Calculated properties

Calculations on HF(ads) → F(ads) + H(ads) on Ru(0001) with 9.8 F atoms per nm² preadsorbed (supercell area of 1.02 nm²) with harmonic transition-state theory on rev-vdW-DF2 (remark: this method missed its lab check on clean surfaces' barriers; an adsorbed state may be short-lived; the barrier may be too high, as the path starts above the reactants' lowest state; the layer rearranges into a higher form than its reference, and a lower one may exist) yield a log10 k_fwd (s⁻¹) at 200 °C of -2.7, a log10 k_fwd (s⁻¹) at 300 °C of 0.2 and a log10 k_fwd (s⁻¹) at 400 °C of 2.2. Calculations on the gas-phase dissociative electron attachment e⁻ + RhCp(PF3) → RhCp + PF3⁻ with ωB97M-V//ωB97X-D3(BJ) (remark: not checked against measurements; a ground state's spin is unsure) yield a thermodynamic threshold energy at 0 K of 2.12 eV. Calculations on Si₃N₄ (P6₃/m) (β-Si₃N₄ structure, uniaxial strain perpendicular to (0001), in-plane lattice parameters fixed) with DFT (r2SCAN) yield a strain energy at 1.2% tensile strain of 2.6 meV atom⁻¹, a strain energy at 3% tensile strain of 15.7 meV atom⁻¹, a strain energy at 6% tensile strain of 59.6 meV atom⁻¹, a strain energy at 9% tensile strain of 126.4 meV atom⁻¹, a strain energy at 12% tensile strain of 211.6 meV atom⁻¹ and a strain energy at 15% tensile strain of 310.8 meV atom⁻¹. With RPBE//r²SCAN+rVV10, we obtain for a neutral Sb atom on Si's site in H-covered Si(110) (1.25 nm² cell) (remark: r2SCAN+rVV10 missed its lab check) a segregation energy from the sixth atomic layer to the top atomic layer (negative if favourable) of 0.48 eV, a segregation energy from the sixth atomic layer to the second atomic layer (negative if favourable) of 0.08 eV, a segregation energy from the sixth atomic layer to the third atomic layer (negative if favourable) of 0.02 eV, a segregation energy from the sixth atomic layer to the fourth atomic layer (negative if favourable) of -0.01 eV and a segregation energy from the sixth atomic layer to the top atomic layer, with that site's H gone to the gas as ½ H2 (negative if favourable) of -1.28 eV. With DFT (r2SCAN), we obtain for an In atom (bonded to 6 O; 3.38 Å from the defect) at interstitial H (charge +1; as a hydroxyl; nearest metals Ga at 2.3 Å, Ga at 2.5 Å, Ga at 2.5 Å, In at 2.6 Å and Zn at 3.0 Å) in a-InGaZnO (In:Ga:Zn = 2:2:1) (remark: not checked against measurements; a learned potential made the glass; without the cell's charged background, about 0.2 eV higher per unit of positive charge; with the core hole its sign may differ) an initial-state chemical shift of the In 1s binding energy from its mean in the defect-free film of 0.31 eV and an initial-state indium 1s core-electron binding energy minus that of the same atom without the defect of 0.12 eV. Calculations on an antiparallel bilayer of PtS2 on GaS midway between AbbA BaC and AbbA CbA stacking (sites lettered from the bottom, anions in capitals, strained to a common lattice) with optB86b-vdW (remark: not checked against measurements) yield a change in electrostatic potential from the bottom vacuum to the top vacuum of -138.3 mV. Calculations on an O atom (bonded to 2 In, 1 Ga and 1 Zn; 2.93 Å from the defect) at an O vacancy holding one H (charge -1; as H on metal; the missing O was bonded to 2 In and 2 Zn; nearest metals Zn at 1.8 Å, In at 2.1 Å, Zn at 2.1 Å, In at 2.4 Å and Ga at 3.3 Å) in a-InGaZnO₄ obtained at a quenching rate of 270 K ps⁻¹ with DFT (r2SCAN) (remark: such values missed their lab check; a learned potential made the glass; it may ionize in a larger cell; metals trap two of the electrons, and in HSE06 such forms are almost never as stable as charge +1) yield a ¹⁷O quadrupole coupling constant (C_Q) of -1.93 MHz and a quadrupolar asymmetry parameter η_Q of 0.54. With harmonic transition-state theory on RPBE//rev-vdW-DF2, we obtain for the surface reaction CH₃CC* + O* ⟶ CH₂CC* + OH* on the Co(0001) slab a common logarithm of the rate constant of the forward reaction in s⁻¹ per site, at 200 °C and unit coverages of -1.0, a common logarithm of the rate constant of the forward reaction in s⁻¹ per site, at 300 °C and unit coverages of 1.4, a common logarithm of the rate constant of the forward reaction in s⁻¹ per site, at 400 °C and unit coverages of 3.2 and a log10 of the reverse rate constant in s⁻¹ at 300 °C, per site at unit coverages of 7.2. Calculations on F on O's site in amorphous In-Ga-Zn oxide (In:Ga:Zn = 1:4:1) (at an O site originally bonded to Ga at 1.87 Å, Ga at 2.10 Å, In at 2.18 Å) with hybrid DFT (HSE06) (remark: a learned potential made the glass; not checked against measurements; one site in one model) yield an energy change on filling the oxygen vacancy from ½F₂ (charge 0 before and +1 after, Fermi level at the conduction band edge, negative if favourable) of -5.05 eV and an energy change on filling the oxygen vacancy from ½F₂ (charge +2 before and +1 after, Fermi level at the conduction band edge, negative if favourable) of -4.50 eV. With B3LYP-D4/C-PCM, we obtain for the second intermediate in the aqueous cleavage of the Si-N bond of Si(OH)3-NHSiH3 (a cluster model of silicon nitride) by NH3 (3 further explicit waters, etchant at 1 mol/L, associative path; at this point: adduct) a distance between the central Si and the leaving N of 2.032 Å. Calculations on the reaction of adsorbed Ta(CH₃)Br₄ with adsorbed H to form adsorbed TaBr₄ and adsorbed CH₄ on the Al-terminated (110) facet of Al₃Ta with RPBE//rev-vdW-DF2 (remark: this method puts whole depositions too far uphill) yield a ΔE of reaction with adsorbates at infinite separation of -1.66 eV. Calculations on the isolated neutral Ni–Ba diatomic system (lowest-energy state found, with respect to the isolated atoms) with scalar-relativistic PBE0 (remark: not checked against measurements) yield a V(r = 0.3 Å) of 9383.2 eV, a V(r = 0.35 Å) of 6300.0 eV, a V(r = 0.4 Å) of 4419.9 eV, a V(r = 0.45 Å) of 3113.1 eV, a V(r = 0.5 Å) of 2219.9 eV and a V(r = 0.6 Å) of 1212.2 eV. Calculations on the gas-phase reaction Ga(EtCp)3 → Ga(EtCp)2 + EtCp with ωB97M-V//PBE0-D3(BJ) (remark: not checked against measurements) yield an enthalpy of bond dissociation at 298 K of 253.5 kJ mol⁻¹, a reaction Gibbs energy, Δ_rG, at T = 298 K and p = 1 bar of 187 kJ mol⁻¹, a reaction Gibbs energy, Δ_rG, at T = 500 K and p = 1 bar of 139 kJ mol⁻¹ and a reaction Gibbs energy, Δ_rG, at T = 700 K and p = 1 bar of 91 kJ mol⁻¹. Calculations on the removal of one surface atom as GeBr2(g) on germanium (100) surface, initially bare with p(2×2) buckled dimers, with 4.7 × 10¹⁴ Br atoms/cm² adsorbed (1.28 nm² supercell) with rev-vdW-DF2//r²SCAN+rVV10 (remark: not checked against measurements; an upper bound) yield an E_removal (easiest site found, any ligands from the surface) of 2.65 eV. With LAK + a wind-force scattering model, we obtain for the jump of one solute Rh atom into a neighboring Al vacancy in Al (Fm-3m) (2.83 Å jump with fractional vector 0, 0.5, 0.5) (remark: the same calculation in r2SCAN missed its lab check) an electromigration wind-force coefficient K, Z*_wind × ρ, with j parallel to the jump vector (negative = force in the direction of electron flow) of -499 μΩ cm. With DFT (PBEsol), we obtain for Ga-doped m-ZrO₂ (P21/c), 12.5 cat% Ga, with 3.12% compensating O vacancies (+2% biaxial strain relative to the polar phase's (001) plane, lowest-energy orientation for this phase, one Zr₂₈Ga₄O₆₂ SQS cell) (remark: not checked against measurements) a shortest lattice parameter of the pseudocubic cell of 5.084 Å, an intermediate pseudo-cubic cell parameter of 5.137 Å and a largest pseudocubic lattice parameter of 5.354 Å.